Crystal  System  Theory  Remark  Result
the reaction H2O* → OH* + H* on Rh(111) precovered with 2.5 Me-amd per nm²  1.57 nm² cell, Me-amd: N,N'-dimethylacetamidinate  rev-vdW-DF2  -  O-H separation at the saddle point for the dissociating bond 1.52 Å; ν_imag of the transition state (magnitude, slab frozen) 910 cm-1; Bader charge on the adsorbate in the transition state (net) -0.34 e; ZPE correction to the forward barrier -0.16 eV
H transfer from CH3OH* to hfac* to form Hhfac* and CH3O* on the Ir(100) surface  Hhfac: hexafluoroacetylacetone (enol), hfac: hexafluoroacetylacetonate  rev-vdW-DF2  -  O-H separation at the saddle point for the dissociating bond 1.21 Å; O–H distance in the transition state, forming bond 1.27 Å; ν_imag of the transition state (magnitude, slab frozen) 934 cm-1; Bader charge on the adsorbate in the transition state (net) -1.24 e; ZPE correction to the forward barrier -0.14 eV
the reaction CH3CH2OH* + O* → CH3CH2O* + OH* on Mo(110) precovered with 10.7 O per nm²  1.12 nm² cell  rev-vdW-DF2  the layer has a lower arrangement that the search missed; the layer rearranges into a higher form than its reference, and a lower one may exist  O-H separation at the saddle point for the dissociating bond 1.28 Å; H–O distance in the transition state, forming bond 1.18 Å; ν_imag of the transition state (magnitude, slab frozen) 1031 cm-1; Bader charge on the adsorbate in the transition state (net) -1.02 e; ZPE correction to the forward barrier -0.13 eV
OH* → H* + O* on Si/Ti-terminated Ti5Si3(0001)  -  rev-vdW-DF2  the program warned about an electronic state  O-H separation at the saddle point for the dissociating bond 1.16 Å; ν_imag of the transition state (magnitude, slab frozen) 1014 cm-1; Bader charge on the adsorbate in the transition state (net) -0.96 e; ZPE correction to the forward barrier -0.16 eV